Formula; Space group; Case; Method; Remark; True tensile stress (at 17.5% tensile strain) [GPa]; True tensile stress (at 20% tensile strain) [GPa]; True tensile stress (at 22.5% tensile strain) [GPa]; True tensile stress (at 25% tensile strain) [GPa]; True tensile stress (at 27.5% tensile strain) [GPa]; True tensile stress (at 30% tensile strain) [GPa]
BaF₂; Fm-3m, No. 225; fluorite-type structure, in tension along [100], other stresses relaxed; r²SCAN; past the first instability in r2SCAN; 13.0; 15.1; 17.1; 19.1; 21.0; 22.8